the Σ19 (116)[1-10] symmetric tilt grain boundary in bcc Mo was studied in r2SCAN (remark: not checked against measurements), where its interfacial work of separation equals 4.65 J m-2. Within r2SCAN+rVV10, Ti(NMe2)4 adsorbed on Si(100)-(2×1), with one NH2 and one H on each dimer, and every NH2 on the same side of the row (molecular adsorption, coverage 0.85 nm⁻²) is found to have a shortest N-H···N hydrogen bond length, from surface H to acceptor N of 2.21 Å and a largest Δr(Ti–N) upon adsorption of 0.011 Å. polar o-Hf0.5Zr0.5O2 co-doped on the cation sublattice with Sc (12.5%) and Ta (12.5%) (no applied stress, one SQS realization with cell contents Hf12Zr12Sc4Ta4O64) was studied in HSE06 (remark: not checked against measurements), where its BH equals 198 GPa and its isotropic aggregate shear modulus, (GV + GR)/2 equals 110 GPa. the gas-phase reaction AlH(CH3)F → AlH(CH3) + F was studied in CCSD(T)//PBE0-D3(BJ) (remark: not checked against measurements), where its reaction enthalpy at 298 K equals 668.7 kJ/mol. Within rev-vdW-DF2, iodine transfer from adsorbed MoOI to the Si-terminated (10-11) surface of hexagonal MoSi2 to form adsorbed MoO is found to have a d(Mo–I) at the transition state for the bond being cleaved of 3.54 Å, a transition-state imaginary-mode wavenumber with immobile slab atoms, sign dropped of 37 1/cm, a transition-state net Bader charge of the adsorbate of -1.22 e and a zero-point energy contribution to the forward activation barrier of -0.01 eV. Within r2SCAN, ruthenium substituting for gallium in wurtzite gallium nitride in P63mc (net magnetization 0 μB (q = +1), 1 μB (q = 0)) (remark: this method missed its lab check) is found to have a transition level ε(0/+) measured from the VBM of 1.98 eV and a donor ionization energy (0/+) of 0.38 eV. A pair made of a silicon-on-nitrogen antisite and hydrogen in an interstitial position in beta-silicon nitride (charge -1, spin 1/2, on the N site with 3 Si at a mean 1.74 Å, about C1 symmetry, nucleus: Si with 1 H at 1.57 Å and 3 Si at 2.14 to 2.22 Å, part of the defect and with the most spin) was studied in DD-PBE0 on HSE06 geometries (remark: this charge is never the stable one; the isotropic part lacks core polarization), where its isotropic hyperfine interaction with the ²⁹Si nucleus equals -487 MHz and its A_dip(²⁹Si) (A∥ = A_iso + 2A_dip) equals 13.4 MHz. Strontium substituting for tungsten in 2H-tungsten disulfide in P63/mmc was studied in r2SCAN+rVV10 (remark: this charge state isn't settled), where its QTAIM charge of the Sr atom with the defect in the -2 charge state equals 1.25 e. an adlayer of acac on Si-terminated NiSi2(111) (1.54 nm² cell, acac: acetylacetonate) was studied in optB88-vdW//rev-vdW-DF2 (remark: not checked against measurements; lies above a mixture of thinner and denser layers in rev-vdW-DF2), where its mean formation energy per adsorbate at 3.3 per nm², referenced to CH4(g), H2O(g) and H2(g) equals 4.02 eV. Within r2SCAN on HSE06 geometries, Cu on Zn's site next to a vacancy of O in wurtzite ZnO in P63mc (charge +2, spin 1/2, about Cs symmetry, nucleus: O with 1 Cu at 1.85 Å and 3 Zn at 1.97 to 2.02 Å, 1.85 Å from the atom with the most spin, mean of 2 alike) is found to have a ¹⁷O NQCC of -1.46 MHz and a spin density integrated over the atom's Voronoi cell of 0.089 electrons. wurtzite Al0.67Sc0.33N with Ge on 12.5% of the cation sites and compensating vacancies on 4.17% of the cation sites (stress-free, one quasi-random Al24Sc16Ge6N48 cell, single domain) was studied in HSE06 (remark: not checked against measurements), where its piezoelectric constant e33 equals 2.27 C/m², its piezoelectric constant e31 equals -0.43 C/m², its piezoelectric constant e15 equals -0.24 C/m² and its clamped-film piezoelectric coefficient e31,f equals -1.62 C/m². Within HSE06 (partly with r2SCAN force constants) + T-matrix and Boltzmann transport, tungsten substituting for indium in ZB indium phosphide (defect conc. 1E20/cm3, q = +1, 2 unpaired e⁻, excl. free-carrier scattering) (remark: the same calculation in r2SCAN missed its lab check on dopants that give free carriers; leaves out scattering by the defect's spin or reorientation) is found to have an average phonon-defect scattering rate at 0.5 THz due to the mass difference only of 0.018 ns⁻¹, an average phonon-defect scattering rate at 1 THz due to the mass difference only of 0.50 ns⁻¹, an average phonon-defect scattering rate at 1.5 THz due to the mass difference only of 10 ns⁻¹, an average phonon-defect scattering rate at 2 THz due to the mass difference only of 25 ns⁻¹ and an average phonon-defect scattering rate at 3 THz due to the mass difference only of 12 ns⁻¹. (0001)-oriented wurtzite Al0.67Sc0.33N between shorted (111)-oriented aluminum electrodes (8 cation planes thick, ordered alloy with zigzag chains of the rarer cation, fcc Al strained to fit the film, abrupt single-domain model, with 1/3 N removed for each outermost cation at its top interface) was studied in TASK on r2SCAN+rVV10 geometries (remark: not checked against measurements; an electrode reconstructed), where its ΦBn(P↑) − ΦBn(P↓), averaged over both interfaces equals -0.30 eV. gaseous NbCl5(PH3) (name: pentachloro(phosphine)niobium) was studied in ωB97M-V without VV10//ωB97X-D3(BJ) (remark: not checked against measurements), where its electronic contribution to the mean static polarizability equals 22.4 Å^3. Within r2SCAN, Al vacancy in Pd2Al3 in P-3m1 (site of multiplicity 2 and symmetry 3m.) is found to have a ΔV_rel, 135-site supercell of -2.9 Å^3. (111) cleavage through a layer of substitutional Si on Cu sites in cubic copper (Cu) in Fm-3m (Si coverage 4.52 atoms nm⁻² or 1 per 4 primitive 1×1 cells, no net cell charge, cleavage through a 2.06 Å interlayer gap) was studied in r2SCAN, where its cohesive stress at a rigid separation of 0.25 Å equals 18.0 GPa, its cohesive stress at a rigid separation of 0.45 Å equals 20.8 GPa, its cohesive stress at a rigid separation of 0.65 Å equals 19.4 GPa, its cohesive stress at a rigid separation of 0.9 Å equals 15.9 GPa, its cohesive stress at a rigid separation of 1.4 Å equals 9.23 GPa and its cohesive stress at a rigid separation of 2.2 Å equals 2.99 GPa.